DFT results

PBEsol run on Ti₂MoPd (P4/mmm, #123) finished: D(E) averaged from about 0.4 eV below to about 0.4 eV above EF = 0.746 states/eV per atom
PBEsol run on Y₂Pt₂Sn (P4/mbm, #127) finished: D(E) averaged from about 0.4 eV below to about 0.4 eV above EF = 0.523 states/eV per atom
r²SCAN run on Mg₃RhAl₃Si₂ (P31m, #157), neutral vacant Si site (VSi), 54-site supercell (remark: doubtful) finished: D(E) averaged from about 0.4 eV below to about 0.4 eV above EF = 0.288 states/eV per atom
r2SCAN+rVV10 run on Y₄CS₃ (I4/mmm, #139), substitutional Cl on the S site (ClS) (site 1 of 2), sublattice concentration 1/12 finished: D(E) averaged from about 0.4 eV below to about 0.4 eV above EF = 0.303 states/eV per atom
PBEsol run on PdNiAu₂Sn₆ (P2₁/c, #14) finished: D(E) averaged from about 0.4 eV below to about 0.4 eV above EF = 0.408 states/eV per atom
vdW-DF-C09 run on TaMoS3Se (R3m), neutral Se vacancy, 24-atom cell (remark: doubtful: the cells may differ in a second way, such as a distortion that only some of them made, so their differences needn't come from the stated change) finished: D(E) averaged from about 0.4 eV below to about 0.4 eV above EF = 0.473 states/eV per atom
rVV10 run on Ta₂WSe₄Te₂ (P3m1, #156), neutral interstitial B atom (Bᵢ), 36-site supercell (remark: doubtful: the cells may differ in a second way, such as a distortion that only some of them made, so their differences needn't come from the stated change) finished: D(E) averaged from about 0.4 eV below to about 0.4 eV above EF = 0.502 states/eV per atom
HSE06 run on LaRhAsO (P4/nmm, #129), neutral vacant As site (VAs), 32-site supercell finished: D(E) averaged from about 0.4 eV below to about 0.4 eV above EF = 0.261 states/eV per atom